## thermal ALD of CuAl2 on Al-terminated θ-CuAl2(001) from [CuCl]3, then Al(CH3)2Cl, then H2, doses: 10 Pa for 2 s then 100 Pa for 10 s then 100 Pa for 10 s, with 5 s purges
a mean-field microkinetic model on r2SCAN+rVV10//rev-vdW-DF2 (worse than guessing on published processes) results
remark: this model missed its lab check; growth may be false or begin too cold, as the functionals may put it too far downhill; growth from the precursor alone may be false; saturation is unsure, as dense layers rebuild the surface; growth, off the film's composition, with solid C favoured; the co-reactant alone keeps depositing its own metal
net per-cycle Al growth at 300 °C: 1.0 atoms/nm²
net per-cycle Cu growth at 300 °C: 1.0 atoms/nm²